First-principles data

According to r2SCAN+rVV10//rev-vdW-DF2, the reaction Ir(hfac)(CO)2(g) + 15/4 O2(g) → Ir(s) + 3 CF2O(g) + 4 CO2(g) + 1/2 H2O(g) (hfac: hexafluoroacetylacetonate) (remark: this method missed its lab check, putting depositions too far uphill) has an electronic energy of reaction of -15.85 eV, a ΔrG at 200 °C, pi = 1 bar for every gas of -17.82 eV, a ΔrG at 300 °C, pi = 1 bar for every gas of -18.23 eV and a ΔrG at 400 °C, pi = 1 bar for every gas of -18.63 eV. At the r²SCAN level, the B-Al pair (BGa–AlGa) in GaN (charge +1, Cs symmetry, local vibrational mode: the 6th highest of 10 found about its light atoms, in a phonon gap) (remark: further local modes may be missing) shows a fraction of the mode's kinetic energy localized on the defect's B atom of 0.27, a fractional contribution to the mode's kinetic energy from the larger contributor of 2 nitrogen atoms 1.53 Å from the defect's boron of 0.13, a mode kinetic energy fraction on N at 1.53 Å from the defect B atom (lower value of 2 such neighbors) of 0.13, a squared amplitude of the normalised mass-weighted eigenvector on one N atom at a distance of 1.54 Å from the defect B of 0.13, a squared amplitude of the normalised mass-weighted eigenvector on one N atom at a distance of 1.88 Å from the defect Al of 0.06 and a fraction of the mode's kinetic energy localized on the defect's Al atom of 0.05. According to HSE, interstitial K in stibnite Sb2S3 (Pnma) has a shortest K–S separation, defect charge +1 of 2.87 Å. According to r2SCAN with a full core hole, an O atom (of a hydroxyl; neighbours Zn at 1.98 Å (which has 4 O), Zn at 2.07 Å (5 O), Zn at 2.40 Å (5 O); H at 0.977 Å; 0.98 Å from the defect) at interstitial H (charge +1; as a hydroxyl; nearest metals Zn at 2.4 Å, Zn at 2.5 Å, Zn at 2.6 Å, Zn at 2.8 Å and Zn at 2.8 Å) in amorphous Ga-Zn mixed oxide with a molar Ga-to-Zn ratio of 1:5 (broadened by 1 eV, energy scale aligned to the experimental peak of ZnO) (remark: not checked against measurements; a learned potential made the glass) has a peak absorption cross section at the oxygen K edge (1st peak out of 3) of 1.27 Mb, an O K-edge XAS intensity at the top of peak 2 of 3 (as a cross section) of 0.57 Mb and an O K-edge NEXAFS cross section at the 3rd of 3 maxima of 0.49 Mb. At the r2SCAN+rVV10 level, the 6-cation-layer free-standing (0001) slab of hexagonal wurtzite ZnO (P63mc) (OH⁻/H⁺ adsorbed on the positive/negative polar surface, 2 of each per 2×2 supercell of area 36 Å²) (remark: not checked against measurements) shows a cation sublattice layer spacing L1–L2 (L1 at the positive face of the polarization P) of 2.623 Å, a cation sublattice layer spacing L2–L3 (L1 at the positive face of the polarization P) of 2.604 Å, a cation sublattice layer spacing L3–L4 (L1 at the positive face of the polarization P) of 2.609 Å, a cation sublattice layer spacing L4–L5 (L1 at the positive face of the polarization P) of 2.609 Å and a cation sublattice layer spacing L5–L6 (L1 at the positive face of the polarization P) of 2.615 Å. According to r2SCAN+rVV10, an N atom (in C7H11HfN; bonded to 2 C and Hf; accepting 2 H bonds from O) of the adsorbed product of the step O-H* + O-Hf(C5H5)(NMe2)2* → (O)2Hf(C5H5)(NMe2)* + HNMe2 (earlier: HfCp(NMe2)3 binds at O-H and loses NMe2 as HNMe2) on hydroxylated h-La₂O₃(0001) with 10.0 OH nm⁻² (θ = 0.83 nm⁻²) (remark: one of several forms of this termination; the surface is metastable, as it has a lower form; the product may have lower forms) has a length of the shortest nitrogen–carbon bond of 1.45 Å, a maximum bond distance r_max(N–C) of 1.46 Å, a bonded N–Hf distance of 2.12 Å, a shortest H···acceptor distance among hydrogen bonds accepted from O of 2.05 Å and a height above the topmost non-hydrogen atom of the adsorbate-free surface of 1.8 Å. According to RPBE//rev-vdW-DF2, the reaction Ni(tmeda)Cl2* → NiCl2* + tmeda* on Al/Ni-terminated NiAl(110) precovered with 3.0 CH3CH(CH2)CH3 per nm² (1.64 nm² cell, tmeda: tetramethylethylenediamine) (remark: the path may rise further; only an estimate, as no saddle converged; may be bound too weakly, as this method favours another spin; the reactant is unbound in this method, so this means little) has a reaction barrier measured from the adsorbed reactant of 1.28 eV. According to transition-state theory with Eckart tunneling on ωB97M-V//ωB97X-D3(BJ), the gas-phase ligand exchange Ta(CH3O)5 + SiH2Cl2 → Ta(CH3O)4Cl + SiH2ClOCH3 (remark: not checked against measurements; overstated, as the saddle lies below the reactants) has a log10 of the ratio of reaction rate to collision rate at 100 °C in the high-pressure limit of -2.4, a log10 of the ratio of reaction rate to collision rate at 200 °C in the high-pressure limit of -3.4, a log10 of the ratio of reaction rate to collision rate at 300 °C in the high-pressure limit of -4.1 and a log10 of the ratio of reaction rate to collision rate at 400 °C in the high-pressure limit of -4.5.